Calculated properties

compound  space group  case  theory  remark  result
reaction Ir(MeCp)(chd)* + O* → Ir(cyclo[CH2CHCHCHCHCH])(MeCp)* + OH* on Ir(111)  -  chd: 1,3-cyclohexadiene  rev-vdW-DF2  this method missed its lab check  activation barrier from the separately adsorbed reactants 1.29 eV
T-phase (P42/nmc) ZrO2 (001) film with 4 layers of metal ions and vacuum on both sides  -  planes indexed in a 3.6 Å × 3.6 Å × 5.2 Å cell, no surface passivation, after in-plane cell relaxation, using pre-relaxation areas  one-shot HSE06 on r²SCAN+rVV10 orbitals and geometries  not checked against measurements; the film left that phase as it relaxed, and what it became depends on the search  excess energy per surface area (mean of both faces, relative to the crystal) 0.783 J/m²; energy relative to the bulk monoclinic (P21/c) phase 412.4 meV per cation
monoclinic HfO2  P21/c  point defect Ni_Hf, lowest-energy configuration for each charge state  HSE  the spin is unsure; not checked against measurements  relaxation volume (charge -1, Fermi level at the valence band top) -2.2 Å³; relaxation volume (charge -1, Fermi level at the conduction band bottom) -2.2 Å³
gaseous Ru(C2H5)Cp(CO)2  -  10 Pa in N2 diluent (100 Pa)  unimolecular rate theory on CCSD(T)//PBE0-D3(BJ)  the same calculation in ωB97M-V missed its lab check on main-group rates  log10 of an upper bound on the total one-step unimolecular decomposition rate in s⁻¹ (100 °C) -1.8; log10 of an upper bound on the total one-step unimolecular decomposition rate in s⁻¹ (200 °C) 2.4; log10 of an upper bound on the total one-step unimolecular decomposition rate in s⁻¹ (300 °C) 5.0; log10 of an upper bound on the total one-step unimolecular decomposition rate in s⁻¹ (400 °C) 6.2; temperature at which an upper bound on the total one-step unimolecular decomposition rate reaches 0.01 s⁻¹ 95 °C
α-Al2O3  R-3c  Si on Al's site  DD-RSH-CAM  the host's gap may be too wide; this method missed its lab check  transition level above valence band (+1/-1) 8.57 eV; transition level below conduction band (+1/-1) 1.41 eV
hydroxylated (0001) surface of α-quartz SiO2 (geminal silanols, 9.7 OH/nm²)  -  ordered monolayer of the aminosilane C16H21NSi (O-H* + R-SiMe2(NMe2) → O-SiMe2R* + HNMe2, R = biphenyl-4-yl), packing density 2.44 molecules/nm², 2 per supercell  optB88-vdW on rev-vdW-DF2 geometries  this kind of calculation missed its lab check; such changes were mostly too negative; includes a rearrangement of the surface  change in work function on coating (the step in the vacuum level, with no band bending) -0.47 eV
*H2O → *OH + *H on Mo(110) predosed with oxygen to 10.7 atoms nm⁻²  -  lateral cell area: 1.12 nm²  harmonic transition-state theory on rev-vdW-DF2  this method missed its lab check on clean surfaces' barriers; the layer rearranges into a lower form than its reference; the layer has a lower arrangement that the search missed; counts from the reactant's rearranged layer  log10 of the forward rate constant in s⁻¹ (200 °C) 6.1; log10 of the forward rate constant in s⁻¹ (300 °C) 7.3; log10 of the forward rate constant in s⁻¹ (400 °C) 8.1; log10 of the backward rate constant in s⁻¹ (300 °C, per site at unit coverages) -1.8
Si(100)-(2×1), with one Cl on each dimer atom  -  etch step (*Ge)(*Si)(*SiCl)SiCl + Cl2(g) → (*Ge)(*Si)SiCl2 + *SiCl2 (Cl2 breaking the Si-Si dimer bond; Ge in place of one of the site's Si neighbours), 1.18 nm² cell  r²SCAN+rVV10  -  zero-point correction to the adsorption energy before reaction 0.01 eV; zero-point correction to the reaction energy (from the separated reactants to the product) 0.05 eV
amorphous InGaZnO_x (In/Ga/Zn molar ratio 2/1/1)  -  O atom (neighbours Zn at 1.94 Å (which has 4 O), In at 2.07 Å (5 O), In at 2.19 Å (6 O), Ga at 2.32 Å (5 O)), pristine, quenched model 1  r²SCAN ΔSCF  not checked against measurements; a learned potential made the glass  core-level O 1s binding-energy shift (relative to its element's mean in the defect-free film) -0.33 eV
reduced-density amorphous InGaZnO4 (ρ = 5.24 g cm⁻³)  -  Zn atom (neighbours O at 1.97, 1.97 and 2.02 Å; H at 1.64 Å; nearest metal Zn at 3.10 Å; 1.64 Å from the defect) at interstitial H (charge -1; as H on metal; nearest metals Zn at 1.6 Å, In at 2.0 Å, Ga at 2.9 Å, Ga at 3.1 Å and In at 3.3 Å)  r²SCAN ΔSCF  not checked against measurements; a learned potential made the glass; usually not the lowest form at this charge; without the cell's charged background, about 0.2 eV higher per unit of positive charge  core-level Zn 2p binding-energy shift (relative to its element's mean in the defect-free film) -0.22 eV
B2 RuGa  -  structure optimized with r2SCAN  r²SCAN+SOC  -  product ρλ of resistivity and mean free path (constant mean free path) 5.92 ×10⁻¹⁶ Ω m²
gallium arsenide (GaAs)  -  point defect B_Ga, charge q = 0, n_def = 1×10²⁰ cm⁻³  HSE06 (partly with r²SCAN force constants) + T-matrix and Boltzmann transport  the same calculation in r2SCAN missed its lab check  lattice thermal conductivity at 200 K 47.9 W/(m K); lattice thermal conductivity at 400 K 25.3 W/(m K); lattice thermal conductivity at 600 K 17.1 W/(m K)
wurtzite Al0.67Sc0.33N with La on 8.33% of the cation sites  -  (0001) film at -2% biaxial strain, one quasi-random Al28Sc16La4N48 cell  r²SCAN  not checked against measurements  lattice constant a 3.267 Å; lattice constant c 5.223 Å
decomposition of chemisorbed or physisorbed CH3C(CH3)NH to surface-bound CH3C(CH3)N and H on N/Ti-terminated TiN(100)  -  -  r²SCAN+rVV10//rev-vdW-DF2  the same calculation in rev-vdW-DF2 missed its lab check  activation barrier from the adsorbed reactant 1.11 eV; energy of the transition state relative to the gas-phase reactant -0.04 eV
free-standing wurtzite (P6_3mc) ZnO(10-10) slab with 4 cation layers  -  before adsorption  r²SCAN+rVV10  not checked against measurements  mean cation Bader charge in cation layer 1 (counted from the surface, mean of both faces) 1.24 e; mean cation Bader charge in cation layer 2 (counted from the surface, mean of both faces) 1.26 e
AlH(CH3)2Br* ⟶ AlH(CH3)2* + Br* at the Al-terminated (110) facet of γ-phase TiAl  -  -  harmonic transition-state theory on optB88-vdW//rev-vdW-DF2  the same calculation in rev-vdW-DF2 missed its lab check on barriers; a bond is so stretched that an adsorbate may be little more than its pieces; the barrier may be far too high, as the path may not begin at the reactant's lowest pose; an earlier saddle may be higher  log10 of the forward rate constant in s⁻¹ (200 °C) 8.9; log10 of the forward rate constant in s⁻¹ (300 °C) 9.7; log10 of the forward rate constant in s⁻¹ (400 °C) 10.2
silicon at the Σ5 (310)[001] symmetric tilt grain boundary in fcc aluminum  -  solute coverage of one atom per 1.01 nm²  GGA-PBEsol  only its sign in r2SCAN was checked against measurements  Rice-Wang change in the work of separation per solute atom (negative if embrittling) (solute left where the cleavage finds it) -0.15 eV
third TS of the aqueous Si(NH2)3-NHSi(CH3)3 + HF reaction (Si-N bond-breaking pathway, cluster model of SiCN)  -  3 further explicit waters, etchant at 1 mol/L, associative path; at this point: H transfer  ωB97M-V/SMD//B3LYP-D4  -  Si-N Wiberg bond order (bond to the leaving group) 0.51; intrinsic atomic orbital charge on the central Si 1.76 e; intrinsic atomic orbital charge on the leaving N -0.94 e
dissociative attachment of an electron to an isolated CF3OCH3 molecule to give atomic fluorine and the rearranged anion CH3OCF2⁻  -  parent molecule: methyl trifluoromethyl ether  CCSD(T)//ωB97X-D3(BJ)  not checked against measurements  thermochemical threshold energy at 0 K 1.55 eV
the gas-phase dissociative electron attachment e⁻ + NbF4 → NbF3⁻ + F  -  -  r²SCAN-D4//ωB97X-D3(BJ)  not checked against measurements; a ground state's spin is unsure  thermochemical threshold energy at 0 K 4.92 eV
bare (0001)-oriented cobalt surface  -  surface Co atom (bonded to 9 Co, and to C of the adsorbate; 0.1 Å above the adsorbate-free surface's top heavy atom; one of 3 alike) beside intact adsorbed benzene, at a coverage of 1.19/nm²  PBEsol ΔSCF on r²SCAN+rVV10 geometries  its lab check passed, but had no case like this; its calibration, in a metal, may not carry over; about the mean of a spin-split line  core-level Co 2p3/2 binding energy (from the Fermi level, calibrated to one measured line) 778.23 eV
amorphous In-Ga-Zn oxide (In:Ga:Zn = 4:2:3)  -  O atom (bonded to 3 In and 1 Zn at 2.05 to 2.40 Å), defect-free, quenched sample 2  r²SCAN  such values missed their lab check; a learned potential made the glass  quadrupole coupling C_Q of ¹⁷O 4.56 MHz; field-gradient asymmetry η 0.50
oxidative addition reaction RhCl(PF3)2 + H2O → RhH(OH)Cl(PF3)2 in the gas phase  -  -  ωB97X-D3(BJ)  -  activation entropy at 298 K and 1 bar (from separated reactants, singlet path) -154.1 J/(mol K); zero-point contribution to the activation enthalpy (from separated reactants, singlet path) -1.3 kJ/mol
Al(CH3CH(CH2)CH3)2(Me-amd)* on Al–Ir-terminated IrAl(110)  -  Me-amd: N,N'-dimethylacetamidinate  r²SCAN+rVV10//rev-vdW-DF2  the same calculation in rev-vdW-DF2 missed its lab check  adsorption energy (negative if bound) -2.68 eV; formation energy (against Al(s), CH4(g), NH3(g) and H2(g)) 6.97 eV